Simulation summary

With PBEsol+SOC, we obtain for Fe2Pt2Al (C2/m) a magnetization M of 1.10 μB per atom.